With GGA-PBEsol, we obtain for S at the Σ13 (510)[001] symmetric tilt grain boundary in fcc Cu (one solute atom per 0.98 nm²) (remark: only its sign in r2SCAN was checked against measurements) a Rice-Wang embrittlement energy per solute atom, signed negative for embrittlers and positive for cohesion enhancers, solute at its lowest-energy site on either fracture surface of -1.58 eV.
With GGA-PBEsol, we obtain for Re at the Σ13 symmetric tilt grain boundary of bcc Mo with boundary plane (510) and tilt axis [001] (one solute atom per 0.76 nm²) (remark: only its sign in r2SCAN was checked against measurements) a Rice-Wang strengthening energy per solute atom (positive = strengthening, negative = embrittling), solute left at its as-cleaved site of 0.21 eV.
Calculations on Sc at the (11-21)[1-100] symmetric tilt grain boundary in hcp Ru (one solute atom per 0.84 nm²) with RPBE (remark: only its sign in r2SCAN was checked against measurements) yield a Rice-Wang embrittlement energy per solute atom, signed negative for embrittlers and positive for cohesion enhancers, solute at its lowest-energy site on either fracture surface of -1.45 eV.